Computed values

compound & space group & case & functional & remark & result \\
\hline
TiAl & P4/mmm & phosphorus trapped by the aluminum vacancy, P neighbouring 8 Ti and 4 Al, vacancy creation included, P from PH3 precursor giving off H2, Al removed to its elemental phase & RPBE on rescaled r2SCAN geometries & not checked against measurements; run without spin, though r2SCAN would give the crystal moments & solution energy (without zero-point energy) -0.24 eV; solution energy (with zero-point energy from r2SCAN) -0.44 eV \\
Co atom inserted into amorphous CaMgSi2O6 & - & charge q = +3, EF − E_VBM = Eg/2, mean of the per-cell minimum-energy sites & r²SCAN & not checked against measurements; a learned potential made the glass & solution energy (against bulk Co) 3.01 eV; solution energy (against a free Co atom) -1.62 eV \\
Ir & Fm-3m & Cu on a lattice site & r²SCAN & not checked against measurements & solution energy (against bulk Cu) 0.44 eV \\
organosilicate glass (SiCOH) with CH3/Si = 1/3 (Si30C10O55H30 model) & - & one Xe atom, min.-energy site, 1 cell, d(center–nearest atom) = 2.72 Å in pristine glass, min. contact d(Xe···H) = 3.14 Å & r2SCAN+rVV10 & not checked against measurements; the glass is a bond-switching model & solution energy (from the free gas, negative if bound) -0.28 eV; zero-point correction to the solution energy 0.01 eV \\